DFT results

Calculations on the (001) surface of GaInCa3 (space group No. 63) (slab thickness = 7.9 Å) with HSEsol yield a theoretical electronic band gap of 0.00 eV.
With r²SCAN, we obtain for a neutral vacant titanium site (site 2 of 3) in VTi3HfN5 (space group No. 8) (supercell of 30 atoms) (remark: doubtful: the cells may be in different spin or electronic states, so their differences needn't come from the stated change) a near-Fermi-level density of states (DOS, window half-width ≈ 0.4 eV) of 0.270 states/eV per atom and a net μ_spin per cell of 4.021 Bohr magnetons.
Calculations on the (001) surface of CuCo6 (space group No. 12) (slab thickness = 7.3 Å) with MACE-MPA-0 (machine-learned potential) yield a surface energy γ of 2.69 J m-2.
With PET-OMat-S+D3(BJ) (machine-learned potential), we obtain for TiZr2S4Se2 (space group No. 8) a G_H of 27.92 GPa, a polycrystalline Young's modulus (Hill) of 68.06 GPa and a Poisson's ratio ν_H in the Hill approximation of 0.219.
With HSE06, we obtain for RhRuSr2O6 (space group No. 148) a theoretical width of the largest electronic gap close to E_F of 1.318 eV, a theoretical HOMO-LUMO gap of 1.318 eV and a largest single-site spin moment (m_max) of 2.022 Bohr magnetons.
Calculations on TaHf7C6N2 (space group No. 8) with r²SCAN yield a near-Fermi-level density of states (DOS, window half-width ≈ 0.4 eV) of 0.200 states/eV per atom.
Calculations on RuRhCoAl (space group P3m1) with PBEsol yield a near-Fermi-level density of states (DOS, window half-width ≈ 0.2 eV) of 0.918 states/eV per atom, an avg. Fermi velocity v_F of 2.753 10⁵ m/s, a DOS spin polarization near E_F of -13.08 %, a G_H of 115.0 GPa, a polycrystalline Young's modulus (Hill) of 295.4 GPa and a C11 of 388.3 GPa.
Calculations on Cl substituting for B in Mo3B2 (space group P4/mbm) (1 in 12) with TPSS yield a near-Fermi-level density of states (DOS, window half-width ≈ 0.4 eV) of 0.574 states/eV per atom.